| Formula | Theory | Remark | Work of separation [J/m²] |
|---|---|---|---|
| (60-61) twin interface in TaN (WC type) | DFT (PBEsol) | not checked against measurements; a lower structure may exist | 4.04 |